rhombohedral HfCl₂ (R3m, #160) was studied in rVV10, where its highest phonon frequency at q = 0 for the cell used in the calculation equals 296.7 cm⁻¹.
orthorhombic La₃Ni₂ (Fmmm, #69) was studied in MACE-MPA-0 (machine-learned potential), where its highest phonon frequency at q = 0 for the cell used in the calculation equals 101.1 cm⁻¹.
monoclinic K₂GeSeTe (P2₁/m, #11) was studied in PET-MAD-S 1.6 (machine-learned potential), where its highest phonon frequency at q = 0 for the cell used in the calculation equals 259.1 cm⁻¹.
Within r2SCAN+D3(BJ), orthorhombic Cu₂SnGeO₆ (Pmm2, #25) (remark: not the ground state) is found to have a highest phonon frequency at q = 0 for the cell used in the calculation of 794.9 cm⁻¹ and a largest local magnetic moment (spin contribution) of 0.703 Bohr magnetons.
Ag2ZnSnS4 (I-4) was studied in HISS, where its highest phonon frequency at q = 0 for the cell used in the calculation equals 363.6 cm⁻¹.
monoclinic Ba₂SnO₄ (P2₁/m, #11) was studied in PBEsol, where its highest phonon frequency at q = 0 for the cell used in the calculation equals 654.9 cm⁻¹.
rhombohedral CsBiS₂ (R3m, #160) was studied in r2SCAN, where its highest phonon frequency at q = 0 for the cell used in the calculation equals 252.1 cm⁻¹.
Experiment gives Ru (P63/mmc) a longitudinal speed of sound of 6530 m/s. Experiment gives Ru (hcp, P63/mmc) a Poisson's ratio of 0.251 and a transverse speed of sound of 3740 m/s. Experiment gives Ru (hexagonal, P63/mmc) a Debye temperature of 600 K (approximate). Within PBEsol, fcc Ru is found to have a highest phonon frequency at q = 0 for the cell used in the calculation of 155.8 cm⁻¹, a Poisson's ratio from the Hill-averaged bulk and shear moduli of 0.259, a polycrystalline longitudinal elastic wave velocity v_l of 6.962 km s⁻¹, a speed of sound (shear waves, polycrystal) of 3.973 km s⁻¹ and a Θ_D (elastic) of 553.9 K.